Computed values

DFT-LDA predicts that a 2D sheet of In$_{3}$SbSe$_{6}$ (at the lattice parameters of Bi$_{3}$SbSe$_{6}$) has a theoretical minimum vertical band gap of 1.061 eV. DFT-LDA predicts that AgBi$_{2}$In (P$\bar{6}$m2, #187) (at the lattice parameters of AgInSn$_{2}$) (remark: doubtful) has a D(E) averaged from about 0.2 eV below to about 0.2 eV above E$_{F}$ of 0.529 states/eV per atom. DFT (PBEsol) gives Cu3Al (P4/mmm) a mean atomic volume of 12.0 Å³/atom. PET-OMAD-S (machine-learned potential) predicts that Ga$_{3}$InSb$_{4}$ (R3m, #160) has an E$_{form}$ of -0.10 eV/atom.